| Formula | Space group | System | Method | Remark | Result |
|---|---|---|---|---|---|
| AuInTe$_{4}$ | C2/m, no. 12 | -3% biaxial strain in the (001) plane | GGA-PBEsol | - | DOS within ~0.2 eV of E$_{F}$ 0.451 states/eV per atom; strain energy E$_{s}$ 21.86 meV atom⁻¹ |
| LiRh$_{2}$Zr | P4/mmm, no. 123 | +1.2% shear strain between [110] and [001] | DFT-LDA | - | DOS within ~0.2 eV of E$_{F}$ 0.439 states/eV per atom; average electron speed at the Fermi level 5.164 10⁵ m/s; strain energy E$_{s}$ 0.488 meV atom⁻¹; τ 0.911 GPa |
| BaZn2As2 | P4/mmm | - | HSE06 hybrid DFT | doubtful | DOS within ~0.2 eV of E$_{F}$ 0.199 states/eV per atom |
| HfSi2 | P6222 | - | GGA-PBEsol | - | DOS within ~0.2 eV of E$_{F}$ 0.353 states/eV per atom |
| Se$_{6}$Si$_{2}$Ti | P$\bar{3}$1m, no. 162 | - | HSE06 hybrid DFT | - | DOS within ~0.2 eV of E$_{F}$ 0.110 states/eV per atom; shear modulus (VRH average) 50.56 GPa; Young's modulus (Voigt–Reuss–Hill average) 127.7 GPa; elastic constant C$_{11}$ 163.0 GPa; elastic constant C$_{12}$ 62.37 GPa; elastic constant C$_{13}$ 57.82 GPa |
| ZnMn4S2Te3 | R3m | - | DFT-LDA | - | DOS within ~0.2 eV of E$_{F}$ 0.752 states/eV per atom; spin polarization P close to the Fermi level -28.47 %; max. atomic spin moment m$_{s}$ 4.032 Bohr magnetons |
| BiCu$_{2}$LiS$_{4}$ | I$\bar{4}$2m, no. 121 | +1.5% biaxial strain in the (001) plane, other dimensions held | r²SCAN+SOC | - | DOS within ~0.2 eV of E$_{F}$ 0.439 states/eV per atom; strain energy E$_{s}$ 2.957 meV atom⁻¹; direction-averaged in-plane stress σ$_{ip}$ (positive for tension) 1.567 GPa |
| Al$_{2}$Hf | P6/mmm, no. 191 | on the lattice of YAl2 | TM | - | DOS within ~0.2 eV of E$_{F}$ 0.451 states/eV per atom; average electron speed at the Fermi level 6.504 10⁵ m/s |
| Au$_{2}$Ta | I4/mmm, no. 139 | - | DFT-LDA | - | DOS within ~0.2 eV of E$_{F}$ 0.675 states/eV per atom; average electron speed at the Fermi level 3.914 10⁵ m/s |
| As$_{2}$BiCsZn$_{4}$ | P4/mmm, no. 123 | at 2 GPa | optB88-vdW | - | DOS within ~0.2 eV of E$_{F}$ 0.154 states/eV per atom |
| PdZnZr$_{2}$ | P4/mmm, no. 123 | - | HSE06 hybrid DFT | - | DOS within ~0.2 eV of E$_{F}$ 0.646 states/eV per atom; average electron speed at the Fermi level 4.237 10⁵ m/s |
| Ga$_{3}$Ge$_{2}$Mg$_{3}$Ru | P$\bar{6}$2m, no. 189 | - | GGA-PBEsol | - | DOS within ~0.2 eV of E$_{F}$ 0.273 states/eV per atom; shear modulus (VRH average) 36.43 GPa; Young's modulus (Voigt–Reuss–Hill average) 94.16 GPa; elastic constant C$_{11}$ 125.6 GPa; elastic constant C$_{12}$ 64.35 GPa; elastic constant C$_{13}$ 49.62 GPa |
| HfP$_{2}$Sn$_{3}$Zr$_{4}$ | Fmmm, no. 69 | - | mBEEF | - | DOS within ~0.2 eV of E$_{F}$ 0.761 states/eV per atom |
| Mo$_{2}$N$_{3}$V$_{4}$ | C2, no. 5 | - | WC | - | DOS within ~0.2 eV of E$_{F}$ 0.799 states/eV per atom |
| NiTi$_{2}$W | Fm$\bar{3}$m, no. 225 | +1.5% uniaxial strain along [001], other dimensions held | HSEsol+SOC | - | DOS within ~0.2 eV of E$_{F}$ 0.305 states/eV per atom; average electron speed at the Fermi level 3.500 10⁵ m/s; strain energy E$_{s}$ 3.183 meV atom⁻¹; applied uniaxial stress (σ > 0 for tension) 4.824 GPa |
| La$_{2}$Zn | C2/c, no. 15 | on the lattice of MgLa2 | optB88-vdW | - | DOS within ~0.2 eV of E$_{F}$ 1.227 states/eV per atom |
| C$_{2}$Sc$_{3}$ | R$\bar{3}$m, no. 166 | - | r2SCAN meta-GGA | - | DOS within ~0.2 eV of E$_{F}$ 0.251 states/eV per atom; direction-averaged ω$_{p}$ 2.051 eV; basal-plane Drude plasma energy ħω_p 2.508 eV; direction-averaged resistivity scaling figure of merit (ρ$_{0λ}$) 39.34 10⁻¹⁶ Ω m²; ab-plane ρ × λ 26.32 10⁻¹⁶ Ω m²; energy per atom referenced to the P$\bar{3}$m1 structure 7.85 meV atom⁻¹ |
| PbSe$_{3}$SnTl$_{2}$ | Cm, no. 8 | on the lattice of Tl2SnPbS3 | r2SCAN meta-GGA | - | DOS within ~0.2 eV of E$_{F}$ 0.015 states/eV per atom |
| GeMgV | P4/nmm, no. 129 | at 6 GPa | vdW-DF3-opt1 | - | DOS within ~0.2 eV of E$_{F}$ 0.494 states/eV per atom |
| MnMoTa$_{8}$ | P$\bar{1}$, no. 2 | at 10 GPa | TM | - | DOS within ~0.2 eV of E$_{F}$ 0.880 states/eV per atom |
| Co$_{2}$Ge$_{2}$Ni | R3m, no. 160 | at 4 GPa | AM05 | - | DOS within ~0.2 eV of E$_{F}$ 0.493 states/eV per atom |
| Ge$_{9}$Sn | Cm, no. 8 | - | DFT-LDA | - | DOS within ~0.2 eV of E$_{F}$ 0.036 states/eV per atom |
| Ag$_{2}$Au$_{3}$Cu | C2/m, no. 12 | +3% uniaxial strain along [010], other dimensions held | WC | - | DOS within ~0.2 eV of E$_{F}$ 0.284 states/eV per atom |
| Cu$_{2}$Ga$_{3}$Ta | P4/mmm, no. 123 | - | WC | - | DOS within ~0.2 eV of E$_{F}$ 0.421 states/eV per atom |
| CaPPt | P$\bar{6}$m2, no. 187 | - | WC | - | DOS within ~0.2 eV of E$_{F}$ 0.419 states/eV per atom; average electron speed at the Fermi level 6.545 10⁵ m/s |
| RuSi | C2/m, no. 12 | - | r2SCAN meta-GGA | - | DOS within ~0.2 eV of E$_{F}$ 0.871 states/eV per atom; average electron speed at the Fermi level 3.194 10⁵ m/s; direction-averaged ω$_{p}$ 4.787 eV; direction-averaged resistivity scaling figure of merit (ρ$_{0λ}$) 8.853 10⁻¹⁶ Ω m² |
| Cr$_{2}$HfN | P4/nmm, no. 129 | - | OFR2 | - | DOS within ~0.2 eV of E$_{F}$ 0.516 states/eV per atom |
| MoTa$_{3}$ | Immm, no. 71 | - | DFT-LDA | - | DOS within ~0.2 eV of E$_{F}$ 0.946 states/eV per atom; average electron speed at the Fermi level 4.675 10⁵ m/s |
| Sn3Ge5 | P-43m | - | vdW-DF-cx | - | DOS within ~0.2 eV of E$_{F}$ 0.084 states/eV per atom |
| MoSi$_{2}$Ti$_{3}$ | P4/mmm, no. 123 | - | GGA-PBEsol | - | DOS within ~0.2 eV of E$_{F}$ 0.708 states/eV per atom; direction-averaged ω$_{p}$ 2.814 eV; basal-plane Drude plasma energy ħω_p 2.609 eV; c-axis unscreened plasma energy 3.185 eV; direction-averaged resistivity scaling figure of merit (ρ$_{0λ}$) 18.36 10⁻¹⁶ Ω m²; ab-plane ρ × λ 20.45 10⁻¹⁶ Ω m² |
| TiCuZnCd | Pmmm | - | MS-B86bl | - | DOS within ~0.2 eV of E$_{F}$ 0.713 states/eV per atom |
| Ga$_{2}$InZn | R$\bar{3}$m, no. 166 | - | r2SCAN meta-GGA | - | DOS within ~0.2 eV of E$_{F}$ 0.342 states/eV per atom; average electron speed at the Fermi level 13.89 10⁵ m/s; direction-averaged ω$_{p}$ 10.17 eV; basal-plane Drude plasma energy ħω_p 10.75 eV; c-axis unscreened plasma energy 8.893 eV; direction-averaged resistivity scaling figure of merit (ρ$_{0λ}$) 7.498 10⁻¹⁶ Ω m² |